Computed values

TeSe2 in #3 / r2SCAN+rVV10 / first-neighbor distance r(Se–Se): 2.43 Å / minimum tellurium–selenium bond distance d_min: 2.60 Å
NiPd2Zn3 in #123 / r2SCAN / width of the hyperbolic region: 0.00 eV / average interband contribution to Im(ε) in the 800–2500 nm range: 19
Eu3(SeO3)2Cl2 in C2 / r2SCAN / V/N: 18 Å³/atom
TiPdAuIn in #216 / r2SCAN / minimum palladium–indium bond distance d_min: 2.82 Å / minimum titanium–gold bond distance d_min: 2.82 Å
Cs2CeYSe4 in #164 / r2SCAN+rVV10 / CBM effective mass: 0.80 m_0
ScZr2Rh3 in #123 / r2SCAN / Re ε_r at 633 nm wavelength: -2.8 / optical dielectric constant (imaginary part, 633 nm): 12
Ca8Cu2Ga in Cm / r2SCAN / formation energy from the elements: -0.1 eV/atom
RhPdGa2 in #123 / r2SCAN / Ga 4p PDOS per atom integrated over occupied states: 2.1 / Ga 4p-band center vs. E_F (occupied states): -4.78 eV
Ca2Pt in #189 / r2SCAN / V/N: 26 Å³/atom
ZrFe4Al8 in #139 / r2SCAN / V/N: 14 Å³/atom
Ca4MgZn2 in #166 / r2SCAN / width of the hyperbolic region: 0.00 eV / average interband contribution to Im(ε) in the 800–2500 nm range: 36
Sr2LaTaO6 in #14 / r2SCAN / incompressibility: 134 GPa